First-principles data

When interstitial Au in a-SiN:H with 20 at.% H (charge state +3, averaged over the lowest-energy site in each cell) is calculated with r²SCAN (remark: this method missed its lab check; the glass is a bond-switching model; the guest binds to a flaw of the glass in some cells), the dNN of Au is 1.96 Å.